Relaxed structures from a DFT study of these cases:
- a 2-atom Ni cluster on α-cristobalite SiO2(101) with 2.4 OSiMe3 and 2.4 OH per nm²
- a single Ni adatom on α-cristobalite SiO2(101) with 2.4 OSiMe3 and 2.4 OH per nm²
- a 3-atom Ni cluster on α-cristobalite SiO2(101) with 2.4 OSiMe3 and 2.4 OH per nm²
- a 4-atom Ni cluster on α-cristobalite SiO2(101) with 2.4 OSiMe3 and 2.4 OH per nm²
- a 5-atom Ni cluster on α-cristobalite SiO2(101) with 2.4 OSiMe3 and 2.4 OH per nm²
- a 6-atom Ni cluster on α-cristobalite SiO2(101) with 2.4 OSiMe3 and 2.4 OH per nm²

They can include metastable forms and reference structures, such as a clean host or a free molecule. Learned potentials proposed many of the starting structures, and made any amorphous part.

A slab (C12H48Ni4O64Si36, net moment 2 μB), relaxed in rev-vdW-DF2 with the first 40 atoms held:
164
Lattice="12.8567 0 0 -2.0524 12.6918 0 0 0 30.6" pbc="T T F"
H 7.08 2.814 2
H 3.353 5.987 2
H -0.375 9.16 2
H 8.755 12.333 2
H 1.73 0.184 2.474
H 10.859 3.357 2.474
H 7.132 6.53 2.474
H 3.405 9.703 2.474
O 5.86 1.102 3.332
O 2.133 4.275 3.332
O 11.262 7.448 3.332
O 7.535 10.621 3.332
Si 6.589 2.542 3.355
Si 2.862 5.715 3.355
Si -0.866 8.888 3.355
Si 8.264 12.061 3.355
Si 2.254 0.294 3.843
O 9.266 0.518 3.774
Si 11.383 3.467 3.843
O 5.539 3.691 3.774
Si 7.656 6.64 3.843
O 1.812 6.864 3.774
Si 3.929 9.813 3.843
O 10.942 10.037 3.774
O 0 2.816 3.898
O 9.129 5.989 3.898
O 5.402 9.162 3.898
O 1.675 12.335 3.898
Si 5.232 0.017 4.345
O 2.383 1.84 4.29
Si 1.505 3.19 4.345
O 11.512 5.013 4.29
Si 10.634 6.363 4.345
O 7.785 8.186 4.29
Si 6.907 9.536 4.345
O 4.058 11.358 4.29
O 7.806 2.577 4.414
O 4.078 5.75 4.414
O 0.351 8.923 4.414
O 9.48 12.096 4.414
Si 9.106 1.722 4.845
O 10.42 2.673 4.891
Si 5.376 4.886 4.867
O 6.687 5.845 4.892
Si 1.65 8.061 4.859
O 2.96 9.021 4.895
Si 10.779 11.232 4.875
O -0.763 12.187 4.892
O 1.567 3.82 5.849
O 10.665 7.026 5.835
O 5.31 0.621 5.855
O 6.883 10.147 5.87
O 8.869 1.113 6.32
O 1.425 7.443 6.342
O 5.158 4.26 6.351
O 10.572 10.645 6.381
O 9.427 5.156 7.175
Si 4.793 0.268 7.349
O 0.436 1.911 7.252
Si 1.07 3.406 7.338
Si 10.14 6.613 7.317
O 2.02 11.494 7.316
O 5.718 8.321 7.365
Si 6.405 9.793 7.393
O 11.066 0.562 7.718
Si 9.587 1.223 7.767
O 3.682 1.367 7.782
O 7.311 3.686 7.832
Si 5.823 4.344 7.835
O -0.079 4.443 7.838
O 3.564 6.85 7.838
Si 2.079 7.497 7.828
O 9.052 7.684 7.869
O -0.166 10.081 7.898
Si -1.672 10.704 7.891
O 5.336 10.877 7.978
Si 12.536 0.932 8.315
O 9.746 2.765 8.272
Si 8.824 4.105 8.266
O 5.975 5.886 8.327
O 2.202 9.041 8.347
Si 1.357 10.417 8.327
O 5.991 0.32 8.443
O 2.282 3.486 8.421
O 11.383 6.607 8.36
Si 5.051 7.236 8.386
O 7.673 9.852 8.41
O -1.544 12.231 8.448
O 8.654 0.408 8.79
Si -0.206 5.714 8.847
O 1.132 6.642 8.822
Si 3.556 2.573 8.872
O 4.888 3.511 8.872
Si 8.905 8.925 8.918
O 10.262 9.828 8.897
Si 5.262 12.192 8.944
O 12.474 1.599 9.802
O 8.923 4.726 9.773
H 12.156 2.514 9.89
O 5.092 7.772 9.909
O 1.445 10.998 9.891
H 8.322 5.458 9.995
H 1.265 11.944 10.06
O 3.342 1.9 10.326
O -0.411 5.183 10.364
O 8.627 8.371 10.409
H 4.318 8.026 10.49
O 5.189 11.914 10.54
H 8.015 2.441 10.658
H -0.154 8.272 10.672
H 10.257 0.796 11.023
H 10.975 7.928 10.962
H 6.353 2.013 11.111
H 6.592 6.127 11.203
H 5.938 9.502 11.251
C 7.404 1.964 11.435
C -0.875 7.847 11.389
Ni 2.351 9.97 11.367
H 8.091 11.756 11.359
H 2.063 6.428 11.541
H 3.863 4.703 11.586
C 9.809 0.056 11.7
Si 7.934 0.194 11.749
H 0.908 3.3 11.674
Si -0.383 6.093 11.785
Si 3.18 2.319 11.95
Si 7.919 8.122 11.9
C 7.292 6.367 12.018
H 5.24 3.707 12.094
H 8.099 5.62 12.054
H 0.819 1.596 12.155
C 6.497 9.313 12.203
C 1.363 2.537 12.321
C 4.166 3.881 12.253
H -0.819 8.474 12.292
Ni 4.37 9.452 12.333
H 7.507 2.569 12.351
C 1.381 6.162 12.423
Ni 2.589 7.894 12.398
H 10.325 5.129 12.547
H 6.875 10.261 12.602
H 10.231 0.224 12.704
H 4.894 0.664 12.679
H 1.221 12.644 12.732
H 1.769 5.227 12.847
C 3.845 0.875 12.925
C 11.341 5.191 12.966
H 6.719 6.265 12.955
H 5.883 8.785 13.005
H 11.698 4.163 13.128
H 9.64 9.458 13.102
C 9.163 8.477 13.249
H 4.034 4.235 13.289
H 1.39 6.949 13.255
H 9.953 7.719 13.312
H 4.415 11.565 13.308
H 1.219 2.839 13.371
C 5.239 12.307 13.417
Ni 2.535 9.84 13.583
H 11.286 5.69 13.945
H 6.902 0.465 14
H 3.789 1.077 14.007
H 6.027 11.83 14.018
H 8.638 8.499 14.218

A slab (C12H48Ni5O64Si36, net moment 4 μB), relaxed in r2SCAN+rVV10 with the first 40 atoms held:
165
Lattice="12.8567 0 0 -2.0524 12.6918 0 0 0 30.6" pbc="T T F"
H 7.08 2.814 2
H 3.353 5.987 2
H -0.375 9.16 2
H 8.755 12.333 2
H 1.73 0.184 2.474
H 10.859 3.357 2.474
H 7.132 6.53 2.474
H 3.405 9.703 2.474
O 5.86 1.102 3.332
O 2.133 4.275 3.332
O 11.262 7.448 3.332
O 7.535 10.621 3.332
Si 6.589 2.542 3.355
Si 2.862 5.715 3.355
Si -0.866 8.888 3.355
Si 8.264 12.061 3.355
Si 2.254 0.294 3.843
O 9.266 0.518 3.774
Si 11.383 3.467 3.843
O 5.539 3.691 3.774
Si 7.656 6.64 3.843
O 1.812 6.864 3.774
Si 3.929 9.813 3.843
O 10.942 10.037 3.774
O 0 2.816 3.898
O 9.129 5.989 3.898
O 5.402 9.162 3.898
O 1.675 12.335 3.898
Si 5.232 0.017 4.345
O 2.383 1.84 4.29
Si 1.505 3.19 4.345
O 11.512 5.013 4.29
Si 10.634 6.363 4.345
O 7.785 8.186 4.29
Si 6.907 9.536 4.345
O 4.058 11.358 4.29
O 7.806 2.577 4.414
O 4.078 5.75 4.414
O 0.351 8.923 4.414
O 9.48 12.096 4.414
Si 9.103 1.723 4.838
Si 5.377 4.89 4.848
Si 1.645 8.064 4.835
O 10.412 2.671 4.867
O 6.679 5.849 4.868
O 2.952 9.018 4.871
Si 10.78 11.237 4.851
O -0.772 12.193 4.868
O 5.283 0.655 5.83
O 1.53 3.815 5.843
O 10.726 7.006 5.82
O 6.892 10.134 5.865
O 8.885 1.134 6.319
O 5.196 4.266 6.326
O 1.401 7.437 6.299
O 10.604 10.641 6.343
O 9.603 5.103 7.2
Si 4.872 0.254 7.336
O 0.521 1.915 7.321
Si 10.265 6.574 7.302
O 2.158 11.467 7.277
Si 1.139 3.407 7.359
O 5.809 8.3 7.385
Si 6.494 9.76 7.397
O 11.123 0.597 7.616
O 3.625 6.859 7.605
Si 9.635 1.205 7.744
O 7.398 3.75 7.74
Si 2.144 7.481 7.727
Si 5.892 4.333 7.785
O 9.153 7.623 7.805
O -0.075 10.13 7.787
Si -1.594 10.691 7.821
O 3.757 1.271 7.905
O 0.031 4.417 7.969
O 5.451 10.815 8.048
O 2.269 9.016 8.238
Si 1.446 10.395 8.242
O 6.151 0.321 8.312
Si 12.566 0.9 8.286
O 9.751 2.723 8.301
O 2.432 3.49 8.32
Si 8.895 4.093 8.251
O 5.976 5.861 8.31
O 11.521 6.618 8.314
Si 5.056 7.194 8.295
O 7.801 9.788 8.349
O -1.527 12.202 8.395
O 8.776 0.331 8.779
O 5.016 3.438 8.798
O 1.274 6.632 8.776
Si 9.038 8.868 8.831
O 10.386 9.764 8.803
Si 3.651 2.573 8.864
Si -0.084 5.758 8.873
Si 5.35 12.18 8.919
O 12.428 1.475 9.795
O 8.934 4.707 9.754
O 4.871 7.633 9.834
O 1.538 10.913 9.809
H 12.031 2.342 9.923
H 8.415 5.494 9.948
H 4.154 8.261 10.129
H 1.196 11.778 10.069
O 8.829 8.265 10.3
O 3.385 2.08 10.371
O -0.295 5.383 10.422
O 5.143 11.965 10.499
H 7.632 2.41 10.564
H -0.013 8.412 10.663
H 11.091 8.169 10.813
H 5.952 2.014 10.924
H 6 9.316 10.869
H 3.51 5.133 10.983
H 6.636 6.274 11.148
Ni 2.567 9.833 11.178
H 9.938 0.41 11.303
C 6.966 1.997 11.326
C -0.812 8.053 11.322
H 0.761 3.539 11.414
H 4.993 4.366 11.539
H 7.089 10.505 11.52
C 6.709 9.5 11.694
Si 7.507 0.279 11.794
Si 3.105 2.829 11.843
C 3.931 4.495 11.766
Si -0.434 6.305 11.807
Si 8.04 8.218 11.756
H 0.851 1.881 12.011
C 7.291 6.533 11.986
H 1.995 6.675 11.996
C 1.27 2.884 12.121
H 8.03 5.741 12.128
Ni 4.545 8.932 12.144
C 9.327 0.338 12.206
H 7.007 2.674 12.184
H -0.802 8.71 12.195
H 10.209 5.348 12.283
H 3.861 5.047 12.706
C 1.195 6.394 12.73
H 6.207 9.521 12.699
H 9.521 1.237 12.8
C 11.151 5.42 12.83
Ni 2.489 8.234 12.842
H 7.62 12.177 12.79
H 6.653 6.552 12.876
H 11.495 4.4 13.024
H 9.687 9.618 12.952
H 3.435 12.199 12.961
H 3.513 0.738 13.099
H 1.047 3.23 13.133
C 9.204 8.654 13.135
C 3.84 1.778 13.186
H 4.928 1.797 13.181
H 1.514 5.478 13.223
H 9.985 7.91 13.284
C 4.497 12.322 13.266
Ni 3.316 10.303 13.352
H 1.072 7.153 13.54
H 4.928 11.356 13.611
H 10.963 5.897 13.794
H 6.581 0.314 14.118
H 8.637 8.734 14.066
H 3.506 2.144 14.16
Ni 4.168 8.41 14.407

A slab (C12H48Ni5O64Si36, net moment 4 μB), relaxed in r2SCAN+rVV10 with the first 40 atoms held:
165
Lattice="12.8567 0 0 -2.0524 12.6918 0 0 0 30.6" pbc="T T F"
H 7.08 2.814 2
H 3.353 5.987 2
H -0.375 9.16 2
H 8.755 12.333 2
H 1.73 0.184 2.474
H 10.859 3.357 2.474
H 7.132 6.53 2.474
H 3.405 9.703 2.474
O 5.86 1.102 3.332
O 2.133 4.275 3.332
O 11.262 7.448 3.332
O 7.535 10.621 3.332
Si 6.589 2.542 3.355
Si 2.862 5.715 3.355
Si -0.866 8.888 3.355
Si 8.264 12.061 3.355
Si 2.254 0.294 3.843
O 9.266 0.518 3.774
Si 11.383 3.467 3.843
O 5.539 3.691 3.774
Si 7.656 6.64 3.843
O 1.812 6.864 3.774
Si 3.929 9.813 3.843
O 10.942 10.037 3.774
O 0 2.816 3.898
O 9.129 5.989 3.898
O 5.402 9.162 3.898
O 1.675 12.335 3.898
Si 5.232 0.017 4.345
O 2.383 1.84 4.29
Si 1.505 3.19 4.345
O 11.512 5.013 4.29
Si 10.634 6.363 4.345
O 7.785 8.186 4.29
Si 6.907 9.536 4.345
O 4.058 11.358 4.29
O 7.806 2.577 4.414
O 4.078 5.75 4.414
O 0.351 8.923 4.414
O 9.48 12.096 4.414
Si 9.105 1.726 4.829
Si 5.376 4.89 4.85
Si 1.647 8.064 4.84
O 10.412 2.673 4.866
O 6.68 5.846 4.867
O 2.952 9.019 4.87
Si 10.778 11.236 4.854
O -0.771 12.188 4.867
O 5.295 0.626 5.841
O 1.563 3.816 5.838
O 10.674 7.011 5.824
O 6.889 10.138 5.858
O 8.885 1.134 6.303
O 5.183 4.281 6.332
O 1.423 7.447 6.312
O 10.585 10.651 6.349
O 0.476 1.911 7.246
O 9.497 5.136 7.196
Si 4.826 0.254 7.337
Si 1.104 3.398 7.329
Si 10.188 6.595 7.306
O 2.07 11.484 7.295
O 5.761 8.308 7.352
Si 6.445 9.77 7.376
O 11.092 0.604 7.665
Si 9.607 1.223 7.739
O 3.585 6.88 7.743
O 3.727 1.327 7.828
O 7.336 3.741 7.8
Si 5.843 4.358 7.809
Si 2.099 7.497 7.775
O 9.107 7.658 7.849
O -0.138 10.118 7.831
Si -1.646 10.707 7.841
O -0.026 4.425 7.86
O 5.386 10.836 7.979
Si 12.555 0.929 8.274
O 9.723 2.747 8.274
Si 8.844 4.104 8.261
O 5.951 5.887 8.321
O 11.45 6.603 8.309
Si 5.049 7.237 8.338
O 2.204 9.033 8.288
Si 1.379 10.411 8.275
O 6.062 0.298 8.369
O 2.339 3.468 8.367
O 7.729 9.817 8.355
O -1.549 12.225 8.397
O 8.704 0.359 8.736
O 4.928 3.494 8.818
Si -0.154 5.722 8.82
O 1.187 6.628 8.775
O 10.308 9.812 8.83
Si 3.599 2.572 8.854
Si 8.963 8.911 8.866
Si 5.308 12.17 8.896
O 12.494 1.57 9.76
O 8.928 4.711 9.764
O 1.467 10.956 9.836
H 12.147 2.461 9.872
O 5.012 7.741 9.864
H 8.324 5.418 10.011
H 1.168 11.847 10.06
O 3.375 1.981 10.33
O -0.376 5.242 10.34
H 4.278 8.222 10.312
H 7.598 2.403 10.427
O 8.707 8.366 10.351
O 5.211 11.915 10.482
H -0.102 8.306 10.63
H 11.023 8.007 10.881
H 10.022 1.171 11.02
H 6.029 1.899 11.045
H 6.622 6.212 11.064
H 5.925 9.404 11.175
Ni 2.502 9.956 11.24
C 7.092 1.956 11.286
C -0.845 7.902 11.326
H 3.779 4.851 11.35
H 8.102 12.153 11.386
H 0.889 3.401 11.548
H 1.998 6.456 11.57
Si 7.799 0.277 11.675
C 9.667 0.389 11.693
Si -0.399 6.15 11.74
Si 7.967 8.16 11.815
Si 3.172 2.503 11.903
H 5.171 3.948 11.928
C 7.247 6.449 11.929
C 6.615 9.418 12.034
H 0.847 1.72 12.07
H 7.219 2.642 12.128
C 4.103 4.107 12.085
H 8.004 5.674 12.068
C 1.35 2.677 12.222
H -0.797 8.529 12.219
H 7.012 10.425 12.153
H 10.3 5.206 12.432
C 1.336 6.216 12.437
Ni 2.699 7.956 12.474
Ni 4.415 9.479 12.509
H 3.481 0.189 12.744
H 10.021 0.631 12.7
H 6.581 6.408 12.798
H 1.696 5.304 12.907
C 11.294 5.263 12.881
H 4.943 1.142 12.986
C 3.856 1.182 13.017
H 11.642 4.239 13.04
H 6.129 9.109 13.006
H 3.973 4.552 13.075
H 9.688 9.423 13.065
H 1.347 7.012 13.231
H 9.968 7.688 13.221
C 9.196 8.455 13.177
H 4.133 11.902 13.23
H 1.167 2.997 13.252
C 5.135 12.345 13.319
Ni 2.47 9.893 13.551
H 5.787 11.586 13.755
H 11.209 5.745 13.857
H 7.131 0.475 14.038
H 3.561 1.37 14.053
H 8.671 8.455 14.137
Ni 3.871 8.338 14.466

A slab (C12H48Ni5O64Si36, net moment 4 μB), relaxed in r2SCAN+rVV10 with the first 40 atoms held:
165
Lattice="12.8567 0 0 -2.0524 12.6918 0 0 0 30.6" pbc="T T F"
H 7.08 2.814 2
H 3.353 5.987 2
H -0.375 9.16 2
H 8.755 12.333 2
H 1.73 0.184 2.474
H 10.859 3.357 2.474
H 7.132 6.53 2.474
H 3.405 9.703 2.474
O 5.86 1.102 3.332
O 2.133 4.275 3.332
O 11.262 7.448 3.332
O 7.535 10.621 3.332
Si 6.589 2.542 3.355
Si 2.862 5.715 3.355
Si -0.866 8.888 3.355
Si 8.264 12.061 3.355
Si 2.254 0.294 3.843
O 9.266 0.518 3.774
Si 11.383 3.467 3.843
O 5.539 3.691 3.774
Si 7.656 6.64 3.843
O 1.812 6.864 3.774
Si 3.929 9.813 3.843
O 10.942 10.037 3.774
O 0 2.816 3.898
O 9.129 5.989 3.898
O 5.402 9.162 3.898
O 1.675 12.335 3.898
Si 5.232 0.017 4.345
O 2.383 1.84 4.29
Si 1.505 3.19 4.345
O 11.512 5.013 4.29
Si 10.634 6.363 4.345
O 7.785 8.186 4.29
Si 6.907 9.536 4.345
O 4.058 11.358 4.29
O 7.806 2.577 4.414
O 4.078 5.75 4.414
O 0.351 8.923 4.414
O 9.48 12.096 4.414
Si 9.106 1.724 4.835
Si 5.371 4.891 4.849
Si 1.656 8.072 4.837
O 10.412 2.673 4.865
O 6.684 5.835 4.867
O 2.956 9.025 4.863
Si 10.773 11.237 4.85
O -0.773 12.184 4.867
O 5.288 0.622 5.846
O 1.54 3.79 5.847
O 10.698 6.958 5.851
O 6.929 10.133 5.853
O 8.893 1.141 6.316
O 5.106 4.309 6.331
O 1.487 7.489 6.323
O 10.515 10.662 6.337
O 0.348 1.909 7.247
O 9.379 5.11 7.159
O 5.723 8.273 7.233
O 1.956 11.473 7.194
Si 4.743 0.219 7.311
Si 1.022 3.377 7.317
Si 10.119 6.542 7.299
Si 6.414 9.735 7.339
O 10.99 0.609 7.842
Si 9.504 1.23 7.802
O 3.665 1.325 7.788
O 7.216 3.713 7.763
O -0.089 4.441 7.812
Si 5.741 4.368 7.815
Si 2.051 7.59 7.83
O 9.049 7.649 7.776
O -0.223 10.085 7.77
Si -1.712 10.698 7.824
O 5.348 10.832 7.856
O 3.528 6.956 7.964
Si 8.707 4.107 8.244
Si 12.498 0.925 8.327
O 9.589 2.758 8.343
Si 1.264 10.478 8.273
O 5.925 0.201 8.409
O 2.234 3.419 8.383
O 5.864 5.886 8.359
O 11.284 6.488 8.421
Si 5.064 7.306 8.364
O 2.106 9.109 8.379
O 7.65 9.749 8.387
O -1.611 12.214 8.395
O 1.028 6.719 8.711
O 8.539 0.378 8.752
Si 3.519 2.547 8.838
O 4.821 3.502 8.824
Si -0.218 5.698 8.82
Si 8.918 8.864 8.838
O 10.241 9.799 8.816
Si 5.204 12.089 8.862
O 8.698 4.789 9.718
O 5.259 8.096 9.743
O 1.234 11.178 9.74
O 12.565 1.565 9.818
H 8.293 5.661 9.778
H 0.839 12.056 9.774
H 12.264 2.469 9.954
H 2.643 5.516 10.037
O 3.292 1.938 10.305
O 8.728 8.236 10.305
O -0.231 5.202 10.359
O 5.129 11.685 10.418
H -0.716 7.882 10.581
H 4.765 7.952 10.597
H 8.242 12.655 10.658
H 8.215 1.974 11.04
C 2.404 5.419 11.095
H 0.762 8.561 11.121
H 8.015 10.962 11.093
H 2.255 4.352 11.298
H 10.617 6.131 11.408
C 0.007 7.777 11.401
C 7.833 11.989 11.418
Si 0.654 6 11.574
H 3.361 5.598 11.692
Si 6.015 12.283 11.696
H 6.667 1.646 11.81
H 2.922 12.655 11.821
C 7.734 1.421 11.851
Si 3.333 1.848 11.949
H 5.019 3.671 11.897
Si 8.932 7.907 11.905
H 9.167 5.45 12.104
H 6.815 6.715 12.139
Ni 2.952 7.182 12.067
H 10.524 9.797 12.111
H 1.243 12.095 12.103
H 1.042 1.001 12.226
C 9.841 6.307 12.153
H 1.031 2.754 12.257
H -0.548 8.079 12.307
H 6.591 8.527 12.315
H 8.397 12.156 12.34
C 4.057 0.172 12.377
C 1.589 1.876 12.585
C 7.21 7.639 12.606
C 4.426 3.181 12.673
Ni 5.068 7.607 12.721
H 8.12 1.817 12.794
Ni 1.369 8.762 12.81
C 9.781 9.326 12.76
Ni 3.544 9.217 12.961
H -0.662 4.523 13.08
H 10.307 6.307 13.141
H 9.072 10.098 13.058
H 3.854 3.954 13.19
C 0.154 5.241 13.203
H 4.347 11.245 13.213
C 5.45 11.37 13.221
H 5.889 10.37 13.282
Ni 1.947 10.828 13.262
H 5.123 2.752 13.396
H 4.262 0.182 13.464
H 1.578 1.863 13.679
H 0.998 4.728 13.667
H 7.253 7.524 13.696
H 10.294 8.981 13.662
H -0.173 6.012 13.903
H 5.704 11.9 14.143

A slab (C12H48Ni5O64Si36, net moment 4 μB), relaxed in r2SCAN+rVV10 with the first 40 atoms held:
165
Lattice="12.8567 0 0 -2.0524 12.6918 0 0 0 30.6" pbc="T T F"
H 7.08 2.814 2
H 3.353 5.987 2
H -0.375 9.16 2
H 8.755 12.333 2
H 1.73 0.184 2.474
H 10.859 3.357 2.474
H 7.132 6.53 2.474
H 3.405 9.703 2.474
O 5.86 1.102 3.332
O 2.133 4.275 3.332
O 11.262 7.448 3.332
O 7.535 10.621 3.332
Si 6.589 2.542 3.355
Si 2.862 5.715 3.355
Si -0.866 8.888 3.355
Si 8.264 12.061 3.355
Si 2.254 0.294 3.843
O 9.266 0.518 3.774
Si 11.383 3.467 3.843
O 5.539 3.691 3.774
Si 7.656 6.64 3.843
O 1.812 6.864 3.774
Si 3.929 9.813 3.843
O 10.942 10.037 3.774
O 0 2.816 3.898
O 9.129 5.989 3.898
O 5.402 9.162 3.898
O 1.675 12.335 3.898
Si 5.232 0.017 4.345
O 2.383 1.84 4.29
Si 1.505 3.19 4.345
O 11.512 5.013 4.29
Si 10.634 6.363 4.345
O 7.785 8.186 4.29
Si 6.907 9.536 4.345
O 4.058 11.358 4.29
O 7.806 2.577 4.414
O 4.078 5.75 4.414
O 0.351 8.923 4.414
O 9.48 12.096 4.414
Si 9.103 1.723 4.837
Si 5.377 4.89 4.847
Si 1.645 8.064 4.834
O 10.411 2.67 4.865
O 6.679 5.848 4.866
O 2.951 9.017 4.869
Si 10.78 11.237 4.851
O -0.772 12.192 4.866
O 5.285 0.656 5.83
O 1.527 3.812 5.845
O 10.728 7.003 5.819
O 6.89 10.125 5.869
O 8.885 1.136 6.317
O 5.196 4.269 6.324
O 1.397 7.44 6.297
O 10.604 10.643 6.342
O 9.596 5.102 7.195
O 2.149 11.456 7.25
Si 4.864 0.242 7.329
O 0.501 1.914 7.311
Si 10.262 6.571 7.298
Si 1.131 3.4 7.358
O 5.806 8.292 7.393
Si 6.492 9.752 7.4
O 11.111 0.594 7.629
O 3.618 6.862 7.601
Si 9.625 1.205 7.748
O 7.393 3.753 7.742
Si 2.138 7.482 7.725
Si 5.885 4.328 7.785
O 9.152 7.623 7.796
O -0.081 10.131 7.791
Si -1.599 10.693 7.821
O 3.744 1.252 7.9
O 0.03 4.414 7.973
O 5.451 10.81 8.047
O 2.259 9.016 8.239
Si 1.442 10.398 8.233
O 6.133 0.3 8.315
Si 12.558 0.901 8.288
O 9.744 2.724 8.301
O 2.424 3.471 8.321
Si 8.891 4.095 8.251
O 5.958 5.853 8.319
O 11.515 6.611 8.313
Si 5.044 7.19 8.3
O 7.797 9.779 8.355
O -1.534 12.204 8.393
O 8.757 0.336 8.777
O 5.009 3.418 8.785
O 1.267 6.631 8.771
Si 9.038 8.861 8.829
O 10.38 9.763 8.799
Si 3.644 2.554 8.859
Si -0.088 5.756 8.875
Si 5.341 12.172 8.92
O 12.432 1.483 9.794
O 8.934 4.712 9.751
O 4.849 7.628 9.839
O 1.549 10.936 9.792
H 12.039 2.352 9.919
H 8.445 5.521 9.933
H 1.258 11.824 10.037
H 4.129 8.263 10.13
O 8.839 8.247 10.295
O 3.388 2.06 10.367
O -0.3 5.391 10.425
O 5.138 11.957 10.5
H 7.622 2.388 10.57
H -0.004 8.429 10.669
H 11.1 8.178 10.817
H 6.025 9.322 10.822
H 5.941 2.002 10.937
H 3.524 5.114 10.953
H 6.638 6.26 11.124
Ni 2.577 9.833 11.13
H 9.925 0.383 11.327
C 6.956 1.982 11.336
C -0.803 8.065 11.326
H 0.77 3.546 11.4
H 5.005 4.343 11.512
H 7.098 10.5 11.524
C 3.945 4.481 11.741
Si 8.037 8.205 11.745
C 6.712 9.492 11.668
Si 7.492 0.262 11.802
Si 3.109 2.821 11.834
Si -0.42 6.318 11.809
H 0.849 1.891 12.008
C 7.277 6.525 11.971
H 2.022 6.654 11.959
C 1.275 2.891 12.111
H 8.006 5.729 12.137
Ni 4.555 8.946 12.061
C 9.308 0.32 12.228
H 7.003 2.663 12.19
H -0.796 8.719 12.202
H 10.22 5.39 12.333
H 3.881 5.045 12.675
C 1.224 6.403 12.708
H 6.185 9.492 12.663
H 9.502 1.222 12.816
H 6.619 6.56 12.847
Ni 2.505 8.207 12.763
H 7.596 12.161 12.82
C 11.178 5.442 12.854
H 11.509 4.416 13.032
H 9.661 9.608 12.966
H 3.411 12.174 12.958
H 3.497 0.741 13.113
H 1.055 3.245 13.121
C 9.189 8.638 13.135
C 3.835 1.778 13.187
H 4.923 1.786 13.184
H 1.535 5.49 13.214
H 9.976 7.9 13.281
Ni 3.317 10.279 13.302
C 4.474 12.295 13.266
H 1.124 7.177 13.512
H 4.905 11.327 13.608
H 11.024 5.916 13.825
H 6.553 0.279 14.124
H 8.613 8.7 14.062
H 3.503 2.16 14.157
Ni 4.189 8.374 14.314
